First-principles data

1. Fe2Ni3Al (Cmmm): DFT (PBEsol) lowest principal resistivity ρ_min at 300 K (phonon scattering only) 6.98 uOhm cm, average current spin polarisation with electron–phonon scattering alone 56 %, magnitude of the mean phonon-limited current spin polarization 56 %, maximum current spin polarization in any direction (electron–phonon scattering only) 75 %
2. Mn₂TiB₄ (No. 71): DFT (PBEsol) lowest principal resistivity ρ_min at 300 K (phonon scattering only) 14.73 uOhm cm, average current spin polarisation with electron–phonon scattering alone 25 %, magnitude of the mean phonon-limited current spin polarization 25 %, maximum current spin polarization in any direction (electron–phonon scattering only) 40 %
3. Ni3Ga2Ge (P6/mmm), spin-orbit: if heavy: DFT (r2SCAN) lowest principal resistivity ρ_min at 300 K (phonon scattering only) 4.90 uOhm cm, resistivity anisotropy ρ_max/ρ_min 4.42, electrical resistivity due to phonon scattering at 77 K in the Ziman approximation, using r2SCAN with any correction for spin-orbit interaction 1.52 uOhm cm, (1/ρ)(dρ/dT) of the phonon-limited resistivity at 300 K in r2SCAN with any SOC correction 0.366 % per K, electron Drude lifetime τD at T = 300 K from r2SCAN, with spin–orbit correction if any 16.0 fs, plasma frequency (r2SCAN, with any SOC correction) 5.50 eV
4. Sc4GaO (Cmcm): DFT (r2SCAN) lowest principal resistivity ρ_min at 300 K (phonon scattering only) 78.21 uOhm cm
5. Mn₂CaSi₂ (No. 139): DFT (PBEsol) lowest principal resistivity ρ_min at 300 K (phonon scattering only) 140.95 uOhm cm, magnitude of the mean phonon-limited current spin polarization 0.00 %, maximum current spin polarization in any direction (electron–phonon scattering only) 0.00 %
6. LaNiSn2 (Cmcm): DFT (r2SCAN) lowest principal resistivity ρ_min at 300 K (phonon scattering only) 21.67 uOhm cm, resistivity anisotropy ρ_max/ρ_min 1.71, phonon-limited resistivity at 77 K from the Ziman formula (r2SCAN) 5.36 uOhm cm, temperature coefficient of resistivity (TCR) due to electron-phonon scattering at 300 K, calculated with r2SCAN 0.347 % per K, electron transport lifetime τtr at 300 K (Drude model, r2SCAN) 11.4 fs, r2SCAN plasma frequency 4.02 eV
7. GaLa₂Ge₂ (No. 12): DFT (r2SCAN) lowest principal resistivity ρ_min at 300 K (phonon scattering only) 63.09 uOhm cm
8. Fe3Co2Sn (P-3m1): DFT (PBEsol) lowest principal resistivity ρ_min at 300 K (phonon scattering only) 7.33 uOhm cm, average current spin polarisation with electron–phonon scattering alone 90 %, magnitude of the mean phonon-limited current spin polarization 90 %, maximum current spin polarization in any direction (electron–phonon scattering only) 94 %